Within RPBE//rev-vdW-DF2, the reaction HCOOH* + I* → HCOO* + HI* on Mo(110) is found to have an E_act vs. separately adsorbed reactants of 1.39 eV.

Within r2SCAN+rVV10//rev-vdW-DF2, the conversion of adsorbed RuCl2(CO)3 and adsorbed boron into adsorbed RuCl(CO)3 and adsorbed BCl on Ru(0001) (remark: the same calculation in rev-vdW-DF2 missed its lab check) is found to have an E_act vs. separately adsorbed reactants of 0.68 eV.

the reaction TiHF3* + H* → TiF3* + H2* on Al-terminated γ-TiAl(110) was studied in RPBE//rev-vdW-DF2 (remark: the saddle is only one stage's, and another may be higher; DFT didn't follow the whole path), where its E_act vs. separately adsorbed reactants equals 1.26 eV.

the reaction CH2C* + O* → CHC* + OH* on Ir(111) was studied in r2SCAN+rVV10//rev-vdW-DF2 (remark: the same calculation in rev-vdW-DF2 missed its lab check), where its E_act vs. separately adsorbed reactants equals 1.71 eV.

Within optB88-vdW//rev-vdW-DF2, the conversion of adsorbed RhCl(PF3)2 and adsorbed aluminum into adsorbed Rh(PF3)2 and adsorbed AlCl on Rh(211) (remark: the same calculation in rev-vdW-DF2 missed its lab check; a bond is so stretched that an adsorbate may be little more than its pieces; the barrier may be far too high, as the path may not begin at the reactant's lowest pose; only an estimate, as no saddle converged) is found to have an E_act vs. separately adsorbed reactants of 0.36 eV.

the reaction Ta(C2H5)(CH3)3Cl* + H* → Ta(CH3)3Cl* + C2H6* on Al-terminated Al3Ta(110) was studied in RPBE//rev-vdW-DF2 (remark: a lower minimum lies just before the saddle; only an estimate, as no saddle converged), where its E_act vs. separately adsorbed reactants equals 0.38 eV.

the surface reaction between WOCl4* and BH2* giving WOCl3* and BH2Cl* on tungsten (110) was studied in RPBE//rev-vdW-DF2 (remark: only an estimate, as no saddle converged; further bonds break past the saddle), where its E_act vs. separately adsorbed reactants equals 0.16 eV.